Computed values

According to DFT-r2SCAN, hexagonal SrIr3B2 (P6/mmm) has a real dielectric function ε1(633 nm) of 8.2 and an absorptive part ε2 of the complex permittivity for 633 nm light of 11.